Computed values

When CaAuBi in P4/nmm is calculated with OFR2, the formation energy is -0.62 eV/atom. When Sr2Ca2MgCdP4 in Cm, #8 (under uniaxial strain of -1% in the [100] direction) is calculated with hybrid DFT (HSE06), the computed band gap is 1.83 eV.